Computed values

rhombohedral bismuth telluride, Si substituting for Te (SiTe), on the 6c site with 3 Bi + 2 Te neighbours at a mean 3.36 Å, with the pure elements as reservoirs by rev-vdW-DF2 with HSE06 band edges (remark: not checked against measurements) -> formation energy (EF = Eg/2) 2.14 eV, thermodynamically stable charge state at EF = E_VBM + Eg/2 -2 e
gas-phase reaction Hf(CH3O)(MeCp)2(CH3) + cyclo[OSiH2OSiH2] → Hf(OSiH2OSiH2(cyclo[C(CH3)CHCHCHCH]))(CH3O)(MeCp)(CH3), second reactant: a molecular model of a siloxane ring of two Si; surface modeled: silica by ωB97X-D3(BJ) -> length of the first reactant's hafnium–carbon bond undergoing reaction 2.50 angstrom, Mayer bond order of the reacting Hf-C bond in the first reactant 1.63, net charge on the Hf atom in reactant 1 by Hirshfeld partitioning 0.56 e, reacting Si-O bond distance in reactant 2 1.68 angstrom, MBO(Si–O) for the reacting bond in the second reactant 1.06, second reactant's Hirshfeld charge on the reaction-site silicon atom 0.5 e
4H-silicon carbide, B-Be pair (BC–BeSi), 4H polytype, charge -1, on the C site with 4 Si at 1.89 Å and the Si site with 4 C at 1.89 to 1.90 Å, atom: B with 3 Si at 1.92 Å and 1 Be at 2.49 Å, part of the defect by HSE06 ΔSCF on r2SCAN geometries (remark: such values missed their lab check, which had only other elements) -> B 1s core-level binding energy shift relative to substitutional B on the Si site in charge state -1 -1.74 eV
MoBr4 on Si-terminated tetragonal MoSi2(112) with 6.5 preadsorbed Br atoms per nm², 1.24 nm² cell by rev-vdW-DF2 (remark: this method missed its lab check on clean surfaces; the surface itself rearranges; it may split as it lands; the layer has a lower arrangement that the search missed; it binds differently on the clean surface) -> E_ads − E_ads(clean surface), positive if weaker 2.51 eV
monoclinic hafnium oxide, Ca-Ta pair (CaHf–TaHf), charge -2, spin 1/2, about C1 symmetry, nucleus: Hf with 7 O at 2.05 to 2.24 Å, 3.41 Å from the atom with the most spin by DD-PBE0 on HSE06 geometries -> integrated spin magnetization in the atom's Voronoi volume 0.008 electrons
Si(100)-(2×1):H (one H per dimer atom), reaction Si-H* + PO(OMe)3 → Si-PO(OMe)2* + MeOH (ligand exchange on a hydrogen-ended surface), 1.18 nm² cell by HSE06-D3(BJ)//r2SCAN+rVV10 (remark: not checked against measurements) -> Ea (from the adsorbed state) 2.77 eV, transition-state energy relative to the separated reactants 2.18 eV, back-reaction barrier from the surface-bound products 2.29 eV, overall activation energy (maximum energy increase from any state to any later state, including desorption) 2.77 eV
amorphous Ga-Zn mixed oxide with a molar Ga-to-Zn ratio of 1:2, O atom (neighbours Ga at 1.84 Å (which has 4 O), Ga at 1.89 Å (4 O), Ga at 1.90 Å (4 O)), defect-free, quenched sample 2, 1 eV broadening, energy scale calibrated to ZnO's measured peak by r2SCAN with a full core hole (remark: not checked against measurements; a learned potential made the glass) -> maximum cross-section σ_max of the 1st of 2 O K-edge absorption peaks 1.21 Mb, absolute height of the 2nd of 2 peaks in the oxygen K-edge absorption spectrum 1.30 Mb
hexagonal La2O3(0001), initially bare, with 3.3 O per nm² each replaced by 2 F, 1.20 nm² cell by r2SCAN+rVV10 (remark: a rebuilt layer, which a real surface needn't reach) -> average Bader charge, before surface modification, on surface La atoms that receive 3 added F 2.09 e, avg. Bader partial charge, surface La carrying 3 added F, after modification 2.17 e, mean La–O back-bond length before modification, for back bonds that stay intact, surface La bonded to 3 of the added F 2.604 angstrom, final mean length of surviving La–O back bonds at surface La coordinated by 3 added F 2.364 angstrom
interstitial O near the interface of amorphous Al2O3 on amorphous InGaZn4O7, 4.4 Å into the amorphous Al2O3 from interface 1, bonded to 3 Al at charge +2, bonded to 4 Al at charge -2, Fermi level at the VBM of amorphous InGaZn4O7, against O2 molecules by hybrid DFT (HSE06) (remark: one site in one model; the defect moves or rebonds away from this site; not checked against measurements) -> ΔEf, charge state 0 0.87 eV
amorphous Ga-Zn oxide (Ga:Zn = 2:1), O atom (bonded to 3 Ga and 1 Zn; 2.62 Å from the defect) (the higher in coupling of 2 such) at an O vacancy holding two H (charge 0; as two H on metals; the missing O was bonded to 2 Ga and 1 Zn; nearest metals Ga at 1.7 Å, Ga at 1.9 Å, Zn at 2.0 Å, Zn at 3.0 Å and Ga at 3.1 Å) by HSE06 on r2SCAN geometries (remark: such values missed their lab check; a learned potential made the glass) -> NQCC C_Q for ¹⁷O 3.50 MHz
N diffusion along the Σ13 (510)[001] symmetric tilt grain boundary in bcc Mo by DFT (r2SCAN) (remark: this method missed its lab check) -> interstitial N migration energy along [001] 0.76 eV, interstitial N migration energy along [1-50] 2.36 eV
amorphous Ga-Zn mixed oxide with a molar Ga-to-Zn ratio of 1:5, Zn atom (bonded to 3 O; to 4 O without the defect; 1.61 Å from the defect) at an O vacancy with one H 2.5 Å away (charge -1; as H on metal; the missing O was bonded to 1 Ga and 3 Zn; the metals nearest to the vacant site are Ga at 1.6 Å, Zn at 1.6 Å, Zn at 1.7 Å, Zn at 2.5 Å and Ga at 3.2 Å) by HSE06 on r2SCAN geometries (remark: such values missed their lab check; a learned potential made the glass; metals trap two of the electrons, and in HSE06 such forms are almost never as stable as charge +1) -> ⁶⁷Zn C_Q 32.0 MHz
(001)-oriented anatase TiO2 after surface hydroxylation (4.7 × 10¹⁴ terminal OH groups/cm²), surface Ti atom (bonded to 4 O, and to 2 F of the adsorbate; 1.6 Å below the adsorbate-free surface's top heavy atom) beside reacted NF3 (split into NO (with O from the slab, with no bond to the surface) and 3 × F (on Ti)), coverage 0.78 per nm² by r2SCAN on r2SCAN+rVV10 geometries (remark: the real surface's full reconstruction is left out; other products may be lower) -> Bader effective charge of titanium in the ground state 2.37 e, q_Bader(Ti) with the core hole (hole charge included) 2.18 e
reaction Rh(EtCp)(chd)* → Rh(chd)* + (EtCp)* on Rh(100), chd: 1,3-cyclohexadiene by RPBE//rev-vdW-DF2 (remark: this method puts whole depositions too far uphill) -> reaction energy with each species adsorbed separately -2.03 eV
gaseous HfPh(OMe)3, name: trimethoxo(phenyl)hafnium by G0W0@ωB97X-D3(BJ)//ωB97X-D3(BJ) (remark: not checked against measurements) -> ionization energy of occupied level 13, counted from the highest, degenerate levels grouped 15.4 eV, ionization energy of occupied level 14, counted from the highest, degenerate levels grouped 15.5 eV, ionization energy of occupied level 15, counted from the highest, degenerate levels grouped 16.6 eV, ionization energy of occupied level 16, counted from the highest, degenerate levels grouped 18.9 eV, ionization energy of occupied level 17, counted from the highest, degenerate levels grouped 21.9 eV, ionization energy of occupied level 18, counted from the highest, degenerate levels grouped 22.8 eV
hydroxyl-terminated α-Al2O3(0001), 15.3 bridging OH per nm², reaction O-H* + O-HfCl3* → (O)2HfCl2* + HCl (later ligand exchange; following O-H* + HfCl4 → O-HfCl3* + HCl; the grafted Hf is bonded to one O and two OH of the surface), 1.37 nm² cell by rev-vdW-DF2//r2SCAN+rVV10 (remark: r2SCAN+rVV10 missed its lab check on barriers; a lower path may exist; the path ends above the lowest product, and the step's own rise may be far lower) -> overall activation energy, largest rise from any state to a later one, with desorption included 2.01 eV